Simulation summary

formula & space group & case & theory & remark & electron mobility (μ$_e$) of the cell's absorber [cm2/V·s] & hole drift mobility in the PV cell [cm2/V·s] \\
\hline
Bi3In2Se7I & Pnma & light: 638, lifetime: 1, gap: HSE06, bands: semilocal, shift: 0.39 & AMSET (on r²SCAN's bands) & with an input set by hand & 20.1 & 2.6 \\